Simulation summary

crystal	symmetry	system	method	remark	substitution energy [eV]
Sc4GeTe3	No. 65	As replacing Ge (AsGe), 1 in every 4 substituted	r2SCAN meta-GGA	-	-1.0
ScTl2BiS4	No. 10	Se replacing S (SeS) (6-fold site), 1 in every 16 substituted	rev-vdW-DF2	doubtful: it includes the strain energy of another functional's geometry	0.4
Hf6RuIn2	No. 189	Ag replacing In (AgIn), 1 in every 6 substituted	DFT-LDA	doubtful: it includes the strain energy of another functional's geometry	1.0
NaSe	No. 194	Cl replacing Se (ClSe), 1 in every 16 substituted	r2SCAN meta-GGA	-	-1.0